First-principles data

According to r2SCAN+rVV10//rev-vdW-DF2, the reaction CH3OH* → CH3O* + H* on Ir(111) precovered with 1.9 (EtCp) per nm² (1.61 nm² cell) (remark: the same calculation in rev-vdW-DF2 missed its lab check on clean surfaces' barriers; it binds differently on the clean surface; the clean surface's cell may differ in width) has an energy of the transition state less that on the clean surface, both relative to the gas of 0.05 eV. At the r2SCAN+rVV10 level, the reaction Si-CH3 + H2S → Si-SH + CH4 of one molecule with one Si-CH3 bond in OSG network (SiCOH) of composition Si$_{22}$C$_{22}$O$_{33}$H$_{66}$ with as many CH3 groups as silicon atoms (at one 1.84 Å bond picked as typical, with the attacked Si bonded to O at 1.63, O at 1.63, O at 1.63 and C at 1.84 Å, and the leaving C to 3 H and 1 Si at angles of 111°, 111° and 111° to the bond, before the molecule comes) (remark: the glass is a bond-switching model) shows a Bader charge of the attacked Si of 3.16 e and a Bader charge of the leaving C of -0.75 e. At the r2SCAN on r2SCAN+rVV10 geometries level, a suspended 6-cation-layer-thick TiO$_2$ membrane cut parallel to the (101) plane of anatase (I41/amd) (2×1, bare, 1 Be for Ti and 1 O vacancy per cell (39 Å²), dopants in the cation layer just beneath the outermost one) (remark: not checked against measurements) shows a solution energy (taking up wurtzite BeO and giving off rutile TiO2) of 2.116 eV per Be and a change on doping in the vacuum-level step (face near the dopants minus far face) of 0.59 eV. According to r2SCAN, InGaZnO4 (R3m) with Zr on 4% of the Zn sites (4.9×10²⁰ cm⁻³) (crystal with Ga and Zn in separate layers, periodic array of neutral dopants, at the undoped r2SCAN lattice, no spin-orbit coupling) (remark: the same calculation in HSE06 missed its lab check) has a calculated change in the band gap (undoped host with as many electrons in jellium) of -0.002 eV, a rise of the absorption edge (undoped host with as many electrons in jellium) of 1.145 eV, an optical effective mass (undoped host with as many electrons in jellium) of 0.413 m_e and a unscreened plasma energy (undoped host with as many electrons in jellium) of 1.81 eV. According to B3LYP-D4/C-PCM with 12 explicit outer waters, the dication [Sc(C$_3$H$_3$O$_4$)(H$_2$O)$_5$]²⁺ in water (pentagonal bipyramidal, singlet, ligand bound by 2 carboxyl O, protonated at carboxyl O; ligand, in any protonation state: malonate) has a mean bond length from Sc to the ligand's carboxyl O of 2.260 Å, a mean bond length from Sc to water of 2.163 Å, a number of hydrogen bonds donated to the outer waters of 10 and a number of hydrogen bonds accepted from the outer waters of 2. At the HSE06 on r2SCAN+rVV10 geometries level, Pca2₁ Hf$_{0.25}$Zr$_{0.75}$O$_2$ with 6.25% Ba on cation sites, compensated by vacancies on 3.12% of O sites (σ = 0, Zr$_{23}$Hf$_7$Ba$_2$O$_{62}$ SQS (one configuration), homogeneous P reversal through Pbcm, O anions traversing the metal planes) (remark: not checked against measurements) shows a switching barrier of 141.2 meV per formula unit. According to harmonic transition-state theory on optB88-vdW//rev-vdW-DF2, MoO$_2$Br$_2$* → MoOBr$_2$* + O* on H-precovered, Si-terminated tetragonal MoSi$_2$(112) (7.3 H/nm²) (simulation cell of 1.24 nm² in the surface plane) (remark: the same calculation in rev-vdW-DF2 missed its lab check on clean surfaces' barriers; the surface itself rearranges; the layer rearranges into a higher form than its reference, and a lower one may exist; may be too fast, as any rise to the separated fragments isn't counted) has a log10 of the forward rate constant in s⁻¹ (200 °C) of 6.7, a log10 of the forward rate constant in s⁻¹ (300 °C) of 7.9, a log10 of the forward rate constant in s⁻¹ (400 °C) of 8.7 and a log10 of the reaction probability per collision from the gas (300 °C, if the layer doesn't block it) of 0.0. At the HISS + one-dimensional multiphonon theory with HSE06 coupling level, a pair made of calcium replacing gallium and phosphorus replacing nitrogen (Ca$_{\mathrm{Ga}}$–P$_{\mathrm{N}}$) in GaN (M$_{tot}$ = 1 μ_B at q = +2, M$_{tot}$ = 0 μ_B at q = +1, metastable state at q = +2) (remark: it has rearranged away from the named sites; one charge is never the lowest (negative U); such values missed their lab check badly, and real capture can be far faster) shows a direct multiphonon capture cross-section at 300 K (hole capture at charge +1) of 4.9e-18 cm². According to r2SCAN, the nickel interstitial (Ni$_{\mathrm{i}}$) in InP (charge state +1, 1 unpaired electron) has a distance from Ni to In (the 3rd nearest In) of 2.77 Å and a stretching force constant between Ni and In (the 3rd nearest In) of 1.6 eV/Å². According to rev-vdW-DF2, the band of the Hf-O stretch of O bonded to C and Hf (mixed with the Hf-C stretch of CH3 bonded to Hf; one mode per cell) at the reacting site after the step O-H* + Hf(MeCp)2Me(OMe) → O-Hf(MeCp)Me(OMe)* + MeCpH on (101)-oriented alpha-cristobalite SiO$_2$ with 4.9 Q3 Si-OH surface sites per nm² (lateral cell size 1.6 nm²) (remark: not checked against measurements; the product may have lower forms) has an infrared intensity (per cell, field normal to the surface) of 3.7 km/mol. According to r2SCAN+rVV10//rev-vdW-DF2, the reaction CCC* → C2* + C* on Al/Cu-terminated η2-CuAl(001) (axes b < c < a) (remark: the same calculation in rev-vdW-DF2 missed its lab check) has an activation barrier from the adsorbed reactant of 1.12 eV. At the r2SCAN+rVV10 level, the etch step Br2(g) → Br (on a further Ge) + Br (on a further Ge), with the surface's Ge-Ge and Ge-Ge parted, and Ge-H formed (the first reaction of Br2 near the Ge-Ge back bond of (*Ge)GeBr3) on slab of Ge(111) whose top-layer atoms are each capped with one H (periodic slab with a lateral area of 1.25 nm²) shows a zero-point correction to the activation barrier (from the adsorbed state) of 0.00 eV, a zero-point correction to the transition-state energy (relative to the separated reactants) of 0.01 eV, a zero-point correction to the adsorption energy before reaction of 0.01 eV and a zero-point correction to the reaction energy (from the separated reactants to the product) of 0.02 eV.